We ran r2SCAN+rVV10 on TiW₃S₆Se₂ (R3̄m) and found that its ΔH_f is -0.75 eV atom⁻¹.
We ran HSE06 on cesium palladium sulfide (Cs₂PdS₂) (Cmc2₁) and found that its calculated lowest direct bandgap is 2.542 eV.
When Mn₇Os intermetallic (I4/mmm) is calculated with PBEsol, the DOS within ~0.2 eV of E_F is 1.292 states/eV per atom, the near-E_F spin polarization is -2.07 % and the largest local magnetic moment (spin contribution) is 1.791 Bohr magnetons.
We ran EAM (force field) on Ta3Co2Cu (P4/mmm) (remark: doubtful: it relaxed to a cell whose proportions differ from the given one's by over 8%) and found that its incompressibility is 135 GPa.
We ran PBEsol on CdAl₄As₂P₂S (Pm) ((001) biaxial strain, ε = -1.5%) and found that its energy difference ΔE with respect to the unstrained lattice is 5.071 meV/atom and its mean in-plane stress (negative in compression) is -2.419 GPa.
When Hf₃PdCoCuAl₃ (P6̄) is calculated with PET-OMat-S (machine-learned potential), the incompressibility is 133 GPa.
We ran PBEsol on Pd₃Al intermetallic (I4/mmm) and found that its elastic tensor component C13 is 176.7 GPa, its elastic tensor component C33 is 224.4 GPa, its elastic tensor component C44 is 89.49 GPa and its polycrystalline Poisson's ratio ν (Hill average) is 0.385.
When indium gallium selenide (InGaSe₂) (P3m1) is calculated with rev-vdW-DF2 (remark: doubtful: the gap is so narrow that the bands may be inverted), the orientationally averaged effective hole mass (harmonic average) is 0.080 m₀.
We ran mBEEF on In₅GaAs₃Sb₃ (Pmm2) and found that its reflectance at 589 nm is 39.49 %, its refractive index at a wavelength of 589 nm is 3.904, its refractive index at a wavelength of 193 nm is 0.932 and its extinction coefficient at 193 nm is 2.197.
We ran LDA (VWN) on SbPS (P4/nmm) and found that its DOS within ~0.2 eV of E_F is 0.278 states/eV per atom.
We ran v2-sregTM on Ru₂NiGa₂ intermetallic (I4mm) and found that its DOS within ~0.2 eV of E_F is 1.212 states/eV per atom.
When lead magnesium selenide (PbMgSe₂) (Pmmn) (+4.5% shear deformation between [010] and [100]) is calculated with HSE06, the calculated E_g is 1.50 eV.
When ZrTi₃Si₃Ge (Pm) (+3.6% shear deformation between [100] and [010]) is calculated with PBEsol, the DOS within ~0.2 eV of E_F is 0.379 states/eV per atom, the energy difference ΔE with respect to the unstrained lattice is 5.246 meV/atom and the shear stress τ is 2.977 GPa.
When MoSiC₂ (P4̄m2) (P = 7.5 GPa) is calculated with r2SCAN (remark: without LO-TO splitting), the highest phonon wavenumber at q = 0 (without LO–TO splitting) is 729 1/cm.
When Ca₂AuO₂I (R3̄m) is calculated with HSE06, the strong-absorption edge at α = 10 × 10⁴ cm⁻¹ is 4.266 eV, the reflectance at 589 nm is 12.99 %, the refractive index at a wavelength of 589 nm is 2.127, the extinction coefficient at 589 nm is 0.000, the refractive index at a wavelength of 193 nm is 2.624 and the extinction coefficient at 193 nm is 1.139.
We ran r2SCAN+rVV10 on lithium ytterbium gold phosphide (LiYbAu₂P₂) (P3̄m1) (constrained to the LiYbCu₂P₂ lattice) and found that its DOS within ~0.2 eV of E_F is 0.509 states/eV per atom.